{"formula": "NiCu5", "sg": "P2/m", "xc": "PET-OMat-S (machine-learned potential)", "cell volume per atom [Å3/atom]": 12}
{"formula": "Fr2CuAgO4", "sg": "Amm2", "case": "+2% axial strain in the [100] direction", "xc": "PBEsol", "cell volume per atom [Å3/atom]": 24}
{"formula": "In3Ga2AsSb4", "sg": "R3m", "xc": "SOGGA", "calculated bandgap [eV]": 0.0}
{"formula": "K2AlH5", "sg": "P4/mmm", "xc": "AFQMC", "cohesive energy of the solid [eV atom⁻¹]": 2.430}